- ThAl3 (space group P63/mmc): r2SCAN+SOC enthalpy of formation -0.44 eV/atom; vs lab value: formation enthalpy = -26.7 kcal/mol (298 K)
- WGeSi (space group Cmcm): MACE-MPA-0 (machine-learned potential) enthalpy of formation -0.13 eV/atom